First-principles data

We ran DFT-HSE06 on the complex formed by Si at the Hf position and the O self-interstitial in ferroelectric orthorhombic HfO2 (spin-1/2 center with charge -1 and roughly C1 symmetry) (remark: this charge is never the stable one; the electron may be partly the host's own) and found that its total spin population on the Hf atoms is -0.02 electrons, its total spin population on the O atoms is 1.02 electrons and its total spin population on the Si atoms is 0.00 electrons.